Compound	Symmetry	System	Theory	Remark	Result
Ba3Ti2MnO9	P-3m1	neutral Ba vacancy (site 2 of 2), 30-atom cell	r2SCAN+rVV10	-	M_tot per cell 4.003 Bohr magnetons; maximum local spin moment 2.501 Bohr magnetons
BaNiO3	P63mc	Ag substituting for Ni (Ag_Ni), 1 out of 6	optB88-vdW	-	M_tot per cell 1 Bohr magnetons; maximum local spin moment 0.285 Bohr magnetons
K2TaNbO6	Imm2	neutral O vacancy (site 1 of 3), 30-atom cell	TM	doubtful: the moment doesn't fit the electron count, so bands are partly filled on this k-mesh	M_tot per cell 0.749 Bohr magnetons; maximum local spin moment 0.085 Bohr magnetons
Cd2HgS2Te	I-4m2	Bi substituting for Te, 1 in 5	HSE06	doubtful	M_tot per cell 1 Bohr magnetons
CdHg4Zn3Te8	Cmm2	neutral Hg interstitial (Hg_i), simulation box of 32 atoms	r2SCAN+D3(BJ)	doubtful	M_tot per cell 0.116 Bohr magnetons; maximum local spin moment 0.033 Bohr magnetons
graţianite (MnBi2S4)	-	neutral Bi vacancy defect (v_Bi) (6-fold site), simulation box of 28 atoms	r2SCAN	not the ground state	M_tot per cell 17 Bohr magnetons; maximum local spin moment 4.414 Bohr magnetons
Mn2HfWO8	Cmmm	N substituting for O (N_O) (next to 2 Mn and 1 W), 1 out of 16	r2SCAN	not the ground state	M_tot per cell 15 Bohr magnetons; maximum local spin moment 3.617 Bohr magnetons
K2RuBr6	Fm-3m	Cl substituting for Br, 1 in 24	HSE06	-	M_tot per cell 8 Bohr magnetons; maximum local spin moment 1.679 Bohr magnetons
L12 Fe3Pt	Pm-3m	Ta substituting for Fe (Ta_Fe), 1 out of 24	HSE06	-	M_tot per cell 72.85 Bohr magnetons; maximum local spin moment 3.401 Bohr magnetons
Rb3ZnH5	I4/mcm	Cu substituting for Zn, 1 in 4	vdW-DF-C09	-	M_tot per cell 1 Bohr magnetons; maximum local spin moment 0.349 Bohr magnetons
Rb5AgSb2	R-3m	neutral Sb vacancy defect (v_Sb), simulation box of 32 atoms	PBEsol	doubtful: the moment doesn't fit the electron count, so bands are partly filled on this k-mesh	M_tot per cell 0.743 Bohr magnetons; maximum local spin moment 0.008 Bohr magnetons
Mg2AgInS4	Cm	neutral Mg vacancy defect (v_Mg) (site 2 of 2), simulation box of 32 atoms	PBEsol	doubtful: the moment doesn't fit the electron count, so bands are partly filled on this k-mesh	M_tot per cell 0.739 Bohr magnetons; maximum local spin moment 0.140 Bohr magnetons